DFT results

crystal	space group	system	functional	remark	result	lab value
intermetallic Ca3MgSc2Ag6	I4mm, no. 107	-	r²SCAN+D3(BJ)-ATM	-	calculated band gap 0.00 eV	-
gallium aluminum nitride GaAlN2	R-3m, no. 166	+2.4% uniaxial strain along [11-20]	r2SCAN	doubtful: two programs disagree under PBEsol	lattice thermal conductivity across the c axis at 300 K 15.79 W/(m K)	-
MgZn4Se3Te2	R3m	-	r2SCAN	-	formation energy -0.78 eV per atom	-
chalcopyrite magnesium germanium phosphide	-	-	DSH	-	calculated band gap 2.17 eV	MgGeP2 (sphalerite, F-43m): band gap 2.0 eV
W2LaSiGeC	P4mm, no. 99	-	HISS+SOC	-	calculated band gap 0.00 eV	-
BaAgF6	R-3m	-	PBEsol	without LO-TO splitting	highest zone-center phonon 506 cm⁻¹	-
Mg2Ca2Sr2AsP3	Cm, no. 8	+0.75% shear strain between [001] and [010]	PBEsol	-	calculated smallest direct gap 1.210 eV	-
copper telluride Cu3Te2	P-3m1, no. 164	-	PBEsol	without LO-TO splitting	highest zone-center phonon 184 cm⁻¹	-
BiBa4AsO8	Cmmm, no. 65	-1.5% uniaxial strain along [100]	HSE06	-	lowest optical phonon at the zone centre (negative if imaginary) -41.23 cm⁻¹	-
KRb2Sc3Te6	Cm	-	PBEsol	doubtful	electron effective mass 0.65 electron masses	-
Cd3Mg2Se3S2	Cm, no. 8	-	PET-OMat-S (machine-learned potential)	-	volume 27.1 Å³ per atom	-
Zn3MgS2Se2	C2, no. 5	-	r2SCAN	-	static dielectric constant 8.4	-
Cd2BN2Cl	C2/c, no. 15	-	optB88-vdW	-	lowest optical phonon at the zone centre (negative if imaginary) 50.03 cm⁻¹	-
Ge3Si7	I-4m2, no. 119	-	PBEsol	-	electron effective mass 0.27 electron masses	-
ScZr2N2	Immm	-	PBEsol	-	density of states within about 0.2 eV of the Fermi level 0.538 states/eV per atom; shear modulus (Hill average) 105.3 GPa; Young's modulus (Hill average) 261.6 GPa; Drude plasma energy (mean over directions) 4.397 eV; resistivity times mean free path, ρλ (mean over directions) 12.08 10⁻¹⁶ Ω m²; Poisson's ratio (Hill average) 0.242	-
tin lead silicide Sn2PbSi	P3m1, no. 156	-	r2SCAN	without LO-TO splitting	highest zone-center phonon 409 cm⁻¹	-
27R-silicon carbide	-	-1% uniaxial strain along [0001]	r2SCAN	-	lowest optical phonon at the zone centre (negative if imaginary) 104.0 cm⁻¹; mean electronic relative permittivity 6.593; long-wavelength refractive index (mean over directions) 2.568; birefringence (extraordinary less ordinary index) 0.032	unstrained SiC (phase not stated): electronic permittivity 6.7 (table mostly at 300 K); unstrained SiC (wurtzite, P63mc): refractive index 2.654; unstrained SiC (α (4H or 6H)): size of the birefringence 0.043 (single crystal, at 589 nm)
TiNbZn2	P4/mmm	+2% uniaxial strain along [100]	WC	-	density of states within about 0.2 eV of the Fermi level 0.694 states/eV per atom; mean Fermi velocity 3.719 10⁵ m/s	-
Ru2TiCN2	P-3m1, no. 164	-	HSEsol	-	density of states within about 0.2 eV of the Fermi level 0.297 states/eV per atom	-
In2SbTe	P4/mmm, no. 123	-	PBEsol	-	phonon-limited resistivity at 300 K 19.1 μΩ cm	-
intermetallic HgNi	Pm-3m, no. 221	-	PET-MAD-S 1.6 (machine-learned potential)	without LO-TO splitting	highest zone-center phonon 175 cm⁻¹	-
scandium indium gallium nitride Sc3In3GaN7	R3m, no. 160	-	r2SCAN	-	calculated band gap 1.04 eV	-
sodium gallium sulfide NaGaS2	I4/mcm, no. 140	-	PBEsol	-	bulk modulus 33 GPa	-
intermetallic Sr2AuAl	R3m, no. 160	-	HSE06	-	density of states within about 0.2 eV of the Fermi level 0.648 states/eV per atom; mean Fermi velocity 4.649 10⁵ m/s	-